Compound & Space group & Case & Method & Remark & Result \\
\hline
MgPb & - & (100) film, about 11 Å thick (on the ordered crystal's own axes), with Zn for the outermost Mg & DFT (PBEsol) & - & mean NN distance 3.055 Å; thickness between the outermost atoms 8.150 Å; first-neighbor distance from a substitutional site to the film's host atoms 2.961 Å \\
CdHgS2 & P3m1 & (11-20) surface, 4.1 Å film & DFT (PBEsol) & - & mean NN distance 2.441 Å; distance between the top and bottom atomic planes of the slab 2.476 Å; shortest interatomic contact 2.437 Å \\
CrWNb$_2$N$_2$ & P4mm & (110) facet, film 6.5 angstroms in thickness & DFT (PBE) & doubtful & mean NN distance 2.066 Å; distance between the top and bottom atomic planes of the slab 4.690 Å; shortest interatomic contact 1.936 Å \\
Pd2PtCo3O6 & C2/m & (100) surface, 4.9 Å film & DFT (PBEsol) & - & mean NN distance 1.887 Å; distance between the top and bottom atomic planes of the slab 3.568 Å; shortest interatomic contact 1.836 Å \\
indium monoarsenide & - & thin film exposing the (110) face, t ≈ 11 Å, outermost As atoms replaced with Sb & DFT (PBEsol) & - & mean NN distance 2.639 Å; thickness between the outermost atoms 9.596 Å; first-neighbor distance from a substitutional site to the film's host atoms 2.747 Å \\
HfSnO4 & P21/m & (010) surface, 7.0 Å film & DFT (PBE) & - & mean NN distance 1.999 Å; distance between the top and bottom atomic planes of the slab 6.305 Å; shortest interatomic contact 1.956 Å \\
ZnSiSb$_2$ & R3m & (11$\bar{2}$0) facet, film 8.6 angstroms in thickness & DFT (PBE) & - & mean NN distance 2.579 Å; distance between the top and bottom atomic planes of the slab 7.606 Å; shortest interatomic contact 2.499 Å \\
NiPdGeSi & - & thin film exposing the (010) face, ca. 12 Å thick, in the ordered crystal's own setting, outermost Ge sites occupied by Pt & DFT (PBE) & - & mean NN distance 2.372 Å; thickness between the outermost atoms 10.36 Å; first-neighbor distance from a substitutional site to the film's host atoms 2.426 Å \\
zinc-blende gallium bismide & - & (110) facet, film 11.2 angstroms in thickness & DFT (PBEsol) & - & mean NN distance 2.728 Å; distance between the top and bottom atomic planes of the slab 9.470 Å; shortest interatomic contact 2.708 Å \\
scheelite-type hafnium germanate & - & (001) facet, film 10.5 angstroms in thickness & DFT (PBEsol) & - & mean NN distance 1.834 Å; distance between the top and bottom atomic planes of the slab 9.647 Å; shortest interatomic contact 1.779 Å \\
CsRbI2 & R-3m & (11-20) surface, 5.4 Å film & DFT (PBE) & - & mean NN distance 3.591 Å; distance between the top and bottom atomic planes of the slab 2.631 Å; shortest interatomic contact 3.548 Å \\
gamma-molybdenum monocarbide & P$\bar{6}$m2 & (11$\bar{2}$0) facet, film 8.7 angstroms in thickness & DFT (PBEsol) & - & mean NN distance 2.113 Å; distance between the top and bottom atomic planes of the slab 7.052 Å; shortest interatomic contact 2.019 Å \\
trirutile iron(III) tellurate & - & (001) facet, film 13.4 angstroms in thickness & DFT (PBE) & not the ground state & mean NN distance 1.900 Å; distance between the top and bottom atomic planes of the slab 11.83 Å; shortest interatomic contact 1.839 Å \\
SnPb & R$\bar{3}$m & (11$\bar{2}$0) facet, film 10.2 angstroms in thickness & DFT (PBEsol) & - & mean NN distance 3.199 Å; distance between the top and bottom atomic planes of the slab 8.339 Å; shortest interatomic contact 3.148 Å \\
TiZrSiGe & P2$_1$/m & (001) facet, film 13.6 angstroms in thickness & DFT (PBEsol) & - & mean NN distance 2.550 Å; distance between the top and bottom atomic planes of the slab 12.18 Å; shortest interatomic contact 2.475 Å \\
alpha-stannous sulfide & - & (110) facet, film 9.5 angstroms in thickness & DFT (PBE) & - & mean NN distance 2.556 Å; distance between the top and bottom atomic planes of the slab 8.193 Å; shortest interatomic contact 2.460 Å \\
Fe$_2$PCl & P4mm & two-dimensional structure, 2-layer stack & rev-vdW-DF2 & - & mean NN distance 2.317 Å; thickness between the outermost atoms 8.904 Å; mean interlayer spacing ⟨d⟩ 5.689 Å \\
SnAuNi$_2$ & Fm$\bar{3}$m & (110) facet, film 6.5 angstroms in thickness & DFT (PBEsol) & - & mean NN distance 2.594 Å; distance between the top and bottom atomic planes of the slab 4.556 Å; shortest interatomic contact 2.551 Å \\
ZrHf$_2$C$_3$ & Immm & (001) facet, film 14.7 angstroms in thickness & DFT (PBEsol) & - & mean NN distance 2.263 Å; distance between the top and bottom atomic planes of the slab 13.02 Å; shortest interatomic contact 2.171 Å \\
AlGaAs$_2$ & P3m1 & (11$\bar{2}$0) facet, film 4.0 angstroms in thickness & DFT (PBEsol) & - & mean NN distance 2.407 Å; distance between the top and bottom atomic planes of the slab 2.487 Å; shortest interatomic contact 2.404 Å \\
Ga$_3$PAs$_2$ & Imm2 & (010) facet, film 17.8 angstroms in thickness & r2SCAN meta-GGA & - & mean NN distance 2.387 Å; distance between the top and bottom atomic planes of the slab 16.29 Å; shortest interatomic contact 2.330 Å \\
Al$_4$ZnPd & I422 & (100) facet, film 9.3 angstroms in thickness & DFT (PBE) & - & mean NN distance 2.541 Å; distance between the top and bottom atomic planes of the slab 7.252 Å; shortest interatomic contact 2.507 Å \\
Bi$_2$YSbS$_6$ & Cm & two-dimensional structure, 1 ML & PBE+D3(BJ) & - & mean NN distance 2.671 Å; thickness between the outermost atoms 6.433 Å; a-axis length 3.945 Å; lattice constant b 6.939 Å \\
θ-tantalum(III) nitride & - & (11$\bar{2}$0) facet, film 7.3 angstroms in thickness & DFT (PBEsol) & - & mean NN distance 2.135 Å; distance between the top and bottom atomic planes of the slab 5.674 Å; shortest interatomic contact 2.050 Å \\
calcium subnitride & - & thin film exposing the (11$\bar{2}$0) face, t ≈ 9 Å, outermost Ca atoms replaced with Sr & DFT (PBE) & - & mean NN distance 2.330 Å; thickness between the outermost atoms 7.520 Å; first-neighbor distance from a substitutional site to the film's host atoms 2.323 Å \\
Zr$_3$HfO$_8$ & Immm & (010) facet, film 6.9 angstroms in thickness & DFT (PBE) & - & mean NN distance 2.001 Å; distance between the top and bottom atomic planes of the slab 6.386 Å; shortest interatomic contact 1.922 Å \\
reidite (zirconium(IV) silicate) & I4$_1$/a & (001) facet, film 5.3 angstroms in thickness & DFT (PBE) & - & mean NN distance 1.742 Å; distance between the top and bottom atomic planes of the slab 4.328 Å; shortest interatomic contact 1.670 Å \\
β-Sn & I41/amd & (110) surface, 8.4 Å film & DFT (PBE) & - & mean NN distance 3.014 Å; distance between the top and bottom atomic planes of the slab 6.293 Å; shortest interatomic contact 3.014 Å \\
Nb$_3$Ta & Fm$\bar{3}$m & (110) facet, film 9.4 angstroms in thickness & DFT (PBE) & - & mean NN distance 2.774 Å; distance between the top and bottom atomic planes of the slab 6.846 Å; shortest interatomic contact 2.763 Å \\
CoNiSi2 & Pmn21 & (100) surface, 6.3 Å film & DFT (PBE) & - & mean NN distance 2.228 Å; distance between the top and bottom atomic planes of the slab 4.574 Å; shortest interatomic contact 2.193 Å \\
ZnLi$_2$Si$_3$ & P3m1 & (11$\bar{2}$0) facet, film 8.1 angstroms in thickness & DFT (PBE) & - & mean NN distance 2.485 Å; distance between the top and bottom atomic planes of the slab 6.525 Å; shortest interatomic contact 2.335 Å \\
Ir$_3$V & I4/mmm & (100) facet, film 7.6 angstroms in thickness & DFT (PBEsol) & - & mean NN distance 2.531 Å; distance between the top and bottom atomic planes of the slab 5.532 Å; shortest interatomic contact 2.509 Å \\